First-principles data

Ir4CuGa3 (space group Fmmm)
functional: r2SCAN meta-GGA
cell parameter a: 6.004 Å
unit-cell edge length b: 6.013 Å
lattice constant c: 12.00 Å
crystallographic density D_x: 15.96 g/cm^3
⟨d_NN⟩: 2.576 Å
avg. distance from Ga to its 8 NNs: 2.600 Å

Ba2YS3(010) (space group C2/m), 18.9 Å thin film
functional: SG4
work function Φ: 2.41 eV

NaMn3O6 (space group C2/m)
functional: DFT (PBEsol)
minimum distance between any two atoms: 1.902 Å

Nb2Co3Zn2 (space group R-3m)
functional: DFT (PBEsol)
D(E) averaged from about 0.2 eV below to about 0.2 eV above E_F: 0.502 states/eV per atom
DOS spin polarization near E_F: 19.05 %
Voigt–Reuss–Hill shear modulus: 43.23 GPa
E_VRH: 119.5 GPa
C11: 282.5 GPa
C12: 142.0 GPa

Sc5PS4 (space group Immm), neutral S self-interstitial (S_i), 30 atoms per supercell
functional: DFT-LDA
D(E) averaged from about 0.4 eV below to about 0.4 eV above E_F: 0.449 states/eV per atom

Hf2Ti2SnS10 (space group C2/m)
functional: rev-vdW-DF2
electron effective mass: 0.71 m₀

ZrFe3Ge2 (space group P6_3/mmc)
functional: DFT (PBEsol)
D(E) averaged from about 0.4 eV below to about 0.4 eV above E_F: 0.626 states/eV per atom
DOS spin polarization near E_F: -7.33 %
largest single-site spin moment (m_max): 2.580 μB

NbV2Ru6Zn3 (space group Immm)
functional: HSE06 hybrid DFT
formation enthalpy: -0.38 eV atom⁻¹

α-SrSiO3 (space group C2/c)
functional: HSE06 hybrid DFT
calculated width of the largest electronic gap close to E_F: 6.420 eV
calculated E_LUMO − E_HOMO: 6.420 eV

CrGeO4(110) (space group I4_1md), 8.8 Å thin film
functional: r²SCAN+rVV10
remark: doubtful: it includes the strain energy of another functional's geometry
surface formation energy: 1.57 J/m^2

TiNbGe (space group P4/nmm)
functional: WC
D(E) averaged from about 0.2 eV below to about 0.2 eV above E_F: 0.642 states/eV per atom

TaCoNiAl(110) (space group F-43m), 4.2 Å thin film
functional: SOGGA
remark: doubtful: it includes the strain energy of another functional's geometry
surface formation energy: 2.40 J/m^2

Ti2CoPd (space group Cmmm)
functional: DFT (PBEsol)
D(E) averaged from about 0.4 eV below to about 0.4 eV above E_F: 1.173 states/eV per atom
Voigt–Reuss–Hill shear modulus: 46.93 GPa
E_VRH: 129.6 GPa
isotropic Poisson ratio (VRH): 0.381
isotropic aggregate V_P: 5.577 km s⁻¹
S-wave velocity of the polycrystalline material: 2.443 km s⁻¹

Hg2Zn2STe3 (space group Cm), Sb on the Zn site (SbZn) (next to 4 Te), site fraction 1/8
functional: r2SCAN meta-GGA
cell parameter a: 16.22 Å
unit-cell edge length b: 4.475 Å
lattice constant c: 7.625 Å
avg. dopant–NN distance (4 neighbors): 2.945 Å
change in cell volume per atom: 3.635 %

In3AlN3P (space group P3m1), C substituting for N (next to 1 Al), 1 in 12
functional: DFT (PBEsol)
substitution energy E_sub: 2.37 eV

Na3LaCl6 (space group R-3)
functional: HSE06 hybrid DFT
average volume per atom: 28.9 Å^3/atom

LaScPt2Zn (space group I-4m2)
functional: HSE06 hybrid DFT
remark: doubtful: it includes the strain energy of another functional's geometry
formation enthalpy: -1.11 eV atom⁻¹

Pd2Ga2Al, thin (10-10)-oriented layer, about 11 Å thick, orientation given in the ordered crystal's axes, with thallium in place of the outermost gallium
functional: DFT (PBEsol)
calculated bandgap energy: 0.00 eV

TiMoS2Te2 (space group P-6m2), neutral missing S atom (VS), 24 atoms per supercell
functional: rev-vdW-DF2
D(E) averaged from about 0.4 eV below to about 0.4 eV above E_F: 0.508 states/eV per atom
total spin magnetic moment of the cell: 0.005 μB
largest single-site spin moment (m_max): 0.001 μB

Rb3OI (space group P6_3/mmc), neutral missing I atom (VI), 30 atoms per supercell
functional: r2SCAN meta-GGA
total spin magnetic moment of the cell: 1 μB
largest single-site spin moment (m_max): 0.007 μB

MnAl (space group Pm-3m), W substituting for Al, 12.5% W
functional: PBEsol+DMFT
maximum long-time d-shell magnetic moment in the paramagnetic phase: 2.276 μB
maximum instantaneous local moment of a d shell: 2.815 μB

Ag2HgGeSeTe3 (space group Cm), (010) surface, 13.3 Å film
functional: DFT (PBEsol)
EA: 4.79 eV

L12 Ni3Ge (space group Pm-3m), Re on the Ni site (ReNi), site fraction 1/24
functional: r2SCAN meta-GGA
substitution energy E_sub: 1.72 eV

WSi (space group P4/nmm), (001) surface, 11.2 Å film
functional: rev-vdW-DF2
work function Φ: 4.49 eV

CaNbIr2Al(100) (space group I-4m2), 6.2 Å thin film
functional: DFT (PBEsol)
work function Φ: 4.01 eV

TiFeSi(010) (space group Pnma), 9.7 Å thin film
functional: DFT-LDA
D(E) averaged from about 0.2 eV below to about 0.2 eV above E_F: 0.872 states/eV per atom
DOS spin polarization near E_F: -2.31 %
largest single-site spin moment (m_max): 0.683 μB

HfTiSnS6 (space group Cm), free-standing 2D crystal, layer count 2
functional: rVV10
electron effective mass: 0.61 m₀

MgHfPtPd(110) (space group F-43m), 9.1 Å thin film
functional: r2SCAN meta-GGA
⟨d_NN⟩: 2.701 Å
film thickness measured between the outermost atomic centers: 7.185 Å
minimum distance between any two atoms: 2.642 Å

Bi2Se3(100) (space group P2_1/m), 7.2 Å thin film
functional: PET-OMat-S (machine-learned potential)
surface formation energy: 0.07 J/m^2

HfAgCu (space group P4/mmm)
functional: MACE-MPA-0 (machine-learned potential)
average volume per atom: 16.9 Å^3/atom

CsCr5S8 (space group C2/m)
functional: HSE06 hybrid DFT
remark: not the ground state
calculated width of the largest electronic gap close to E_F: 1.684 eV
calculated E_LUMO − E_HOMO: 1.684 eV
largest single-site spin moment (m_max): 3.000 μB

Si8C7Ge (space group F-43m)
functional: r2SCAN meta-GGA
cell parameter a: 9.028 Å